Simulation summary

Compound & Symmetry & System & Functional & Remark & Result \\
\hline
wurtzite GaN & - & nitrogen self-interstitial paired with the nitrogen self-interstitial, charge +1, spin 1/2, about C1 symmetry, nucleus: N with 1 N at 1.40 Å and 3 Ga at 1.94 to 2.01 Å, 1.4 Å from the atom with the most spin & DD-PBE0 on HSE06 geometries & - & ¹⁴N isotropic hyperfine coupling constant -0.73 MHz; dipolar hyperfine coupling T of ¹⁴N (A∥ = A_iso + 2T) 2.48 MHz; e²Qq/h (¹⁴N) 4.27 MHz; local spin population from Voronoi analysis 0.040 electrons \\
gas-phase silylation Si(CH3)3(N(CH3)2) + Si2H6 → CH3Si(CH3)2SiH3 + SiH3N(CH3)2 & - & - & ωB97X-D3(BJ) & - & reacting Si-N bond length in reactant 1 1.74 Å; Mayer bond order in reactant 1 of the Si–N bond involved in the reaction 1.07; atomic charge of Si in the first reactant from Hirshfeld population analysis 0.41 e; silicon-silicon internuclear separation in the reacting bond of the second reactant 2.33 Å; second-reactant Si–Si Mayer bond order for the bond that reacts 0.95; q(Si) (Hirshfeld, reacting atom of reactant 2) 0.2 e \\
isolated ZnO(0001) slab of 2 cation planes built from the P6_3mc wurtzite phase & - & 2×2 slab, positive and negative faces covered with OH⁻ and H⁺, respectively, at 2 per 36 Å² each & r2SCAN+rVV10 & not checked against measurements & ECoN in cation layer 1 (numbered from the positive face of the polarization) 4.3; ECoN in cation layer 2 (numbered from the positive face of the polarization) 3.8 \\
third transition state in the aqueous oxidation of the Si-Si bond of SiH(SiH3)F-SiH3 (a cluster model of silicon) by HO2⁻ & - & 3 further explicit waters, etchant at 1 mol/L, multistep oxidation; at this point: Si-O forms and Si-O breaks & B3LYP-D4/C-PCM & - & r(Si–Si_leaving) 2.337 Å; magnitude of the imaginary wavenumber 32 1/cm; interatomic distance r(Si-O) for the developing bond 2.872 Å; angle of the bond being formed to the leaving-group bond 45 deg \\
the gas-phase dissociation GeCl(OH)3⁻ → GeCl(OH)2⁻ + OH & - & - & ωB97M-V//ωB97X-D3(BJ) & not checked against measurements & dissociation energy D_0 2.05 eV \\
O-deficient site (V_O) with added S close to the a-Al2O3/a-In3GaZn2O8 interface & - & 0.4 Å from interface 1 on the amorphous In3GaZn2O8 side & HISS & one site in one model; the glass itself may hold the carrier; the passivant doesn't stay bonded at the defect; includes a wider rearrangement of the stack; an unsure charge correction; the same calculation in HSE06 missed its lab check & +4/+2 CTL referenced to the VBM of amorphous In3GaZn2O8 2.58 eV; +4/0 CTL referenced to the VBM of amorphous In3GaZn2O8 2.57 eV \\
Al & Fm-3m, no. 225 & under uniaxial tension along [211], all other stress components relaxed & RPBE & - & σ_true at 1% tensile strain 0.76 GPa; σ_true at 2.5% tensile strain 1.80 GPa; σ_true at 5% tensile strain 3.33 GPa; σ_true at 7.5% tensile strain 4.55 GPa; σ_true at 10% tensile strain 5.43 GPa; σ_true at 12.5% tensile strain 6.09 GPa \\
Zr4CuP & P4/mcc, no. 124 & r²SCAN geometry & HSE06 + Boltzmann transport with a constant mean free path & the same calculation in r2SCAN missed its lab check & apparent Hall density at T = 295 K based on the magnitude of the average R_H 3.89 ×10²² cm⁻³; Hall mobility per nm of mean free path at 295 K 0.876 cm²/(V s) \\
tmm adsorbed on Ru(0001) precovered with 9.8 O per nm² & - & 1.02 nm² cell, tmm: trimethylenemethane & optB88-vdW//rev-vdW-DF2 & the same calculation in rev-vdW-DF2 missed its lab check on clean surfaces & formation energy relative to CH4(g) and H2(g) 2.53 eV; adsorption energy difference from the bare surface (positive if weaker) 0.39 eV \\
solid W(C4H6)(CO)4 (C4H6 has SMILES C=CC=C) & - & molecular crystal, space group P-1, 2 formula units per primitive cell, hypothetical packing copied from the Cr analogue & r2SCAN+rVV10//rev-vdW-DF2 & the same calculation in rev-vdW-DF2 missed its lab check on differences between like compounds; melting and decomposition are ignored & base-10 logarithm of the vapor pressure in Pa at 0 °C -1.6; base-10 logarithm of the vapor pressure in Pa at 25 °C -0.2; base-10 logarithm of the vapor pressure in Pa at 50 °C 1.0; base-10 logarithm of the vapor pressure in Pa at 100 °C 3.0; temperature at which the vapour pressure of the solid reaches 1 Torr 349 K \\
Zr & P6_3/mmc, no. 194 & copper interstitial migration & PBEsol on r2SCAN geometries & the same calculation in r2SCAN missed its lab check; a lower path may be missing & maximum saddle-point energy along the path, referenced to the guest atom on a substitutional site 1.33 eV \\
OH⁻-induced rupture of the Ge–H bond of Ge(OH)3-H in aqueous media & - & associative attack at 1 molar etchant, with 3 more water molecules included explicitly & DLPNO-CCSD(T)/CBS//B3LYP-D4 plus ωB97M-V/SMD solvation & this method missed its lab check; ωB97M-V's barriers for Ge and SiGe are far above those from measured etch rates & maximum Gibbs energy rise from the reactants or any minimum to a later transition state at 25 °C 104.0 kJ/mol; base-10 logarithm of the per-bond Eyring rate in s⁻¹ at 25 °C and an etchant concentration of 1 mol L⁻¹ -5.4 \\
aqueous reaction with reactants HF and Si(OH)(SiH3)2(SnH3) and products SiF(OH)(SiH3)(SnH3) and SiH4 & - & un-ionized molecules at 1 M in pure water, without explicit solvation & LC-ωPBE-D3(BJ)/SMD//B3LYP-D4 & checked against only a few measurements; the continuum hydrates HF too weakly & reaction free energy at 25 °C -115.4 kJ/mol \\
Ru–Ba pair (neutral atoms, isolated) & - & lowest electronic state found, relative to the separated-atom limit & scalar-relativistic LDA & not checked against measurements & pair potential V(r) at r = 0.35 Å 9032.3 eV; pair potential V(r) at r = 0.4 Å 6242.7 eV; pair potential V(r) at r = 0.45 Å 4504.2 eV; pair potential V(r) at r = 0.5 Å 3332.3 eV; pair potential V(r) at r = 0.6 Å 1880.0 eV; pair potential V(r) at r = 0.7 Å 1082.0 eV \\
In-Ga-Zn oxide (amorphous, 4:2:3 metal atomic ratio) & - & O atom (neighbours Ga at 1.93 Å (which has 3 O), In at 2.07 Å (4 O), In at 2.09 Å (5 O), Zn at 2.21 Å (5 O); 2.95 Å from the defect) at an O vacancy holding one H (charge +1; as H on metal; the missing O was bonded to 1 In, 1 Ga and 1 Zn; nearest metals Ga at 1.9 Å, Zn at 2.3 Å, In at 2.6 Å, Zn at 3.0 Å and In at 3.5 Å) & r2SCAN ΔSCF & not checked against measurements; a learned potential made the glass; without the cell's charged background, about 0.2 eV higher per unit of positive charge & O 1s binding energy relative to the average for oxygen in the defect-free film 0.49 eV \\
atomic Al adsorbed on Al-terminated θ-CuAl2(001) precovered with 15.7 Al per nm² & - & lateral cell area: 1.46 nm² & optB88-vdW//rev-vdW-DF2 & the same calculation in rev-vdW-DF2 missed its lab check on clean surfaces; the surface itself rearranges & formation energy relative to Al(s) 0.14 eV; adsorption energy difference from the bare surface (positive if weaker) 0.14 eV \\